DFT results

- chalcopyrite ZnGeN2, +0.5% isotropic strain within the (001) plane: PBE0 computed smallest direct gap 3.630 eV [experiment: ZnGeN2 (Pna21): band gap = 3.4 eV (vapor-liquid-solid grown, photoluminescence)]
- rhombohedral Li7TaO6 in R3, -0.75% isotropic strain within the (11-20) plane: DD-RSH-CAM computed smallest direct gap 8.320 eV
- BaCu2HfS4 in I222, -2.4% uniaxial strain along [100]: AM05 E_strained − E_unstrained 2.871 meV/atom, uniaxial stress σ (positive in tension) -1.630 GPa
- rhombohedral MgZnTe2 in R3m: HSE computed Eg 2.27 eV
- rhombohedral TaS in R-3m: HSE average DOS within approximately ±0.2 eV of the Fermi level 0.743 states/eV per atom, mean Fermi velocity ⟨vF⟩ 6.065 10⁵ m/s
- tetragonal SrAgAuGe2 in I-4m2: r²SCAN volume 21.4 Å^3/atom
- hexagonal Mg3Pd2Ag3 in P-62m: r²SCAN lattice parameter a 7.294 angstrom, c-axis lattice parameter 2.977 angstrom, calculated density 7.378 g cm⁻³, avg. NN distance rNN 2.750 angstrom
- tetragonal MgZr2Au in P4mm, lattice parameters set to MgZr2Rh values: r²SCAN average DOS within approximately ±0.2 eV of the Fermi level 0.477 states/eV per atom, mean Fermi velocity ⟨vF⟩ 4.290 10⁵ m/s, isotropically averaged Drude plasma energy 3.743 eV, basal-plane Drude plasma energy ħω_p 3.887 eV, Drude plasma energy ħω_p along the c axis 3.438 eV, orientationally averaged ρλ figure of merit 19.68 10⁻¹⁶ Ω m²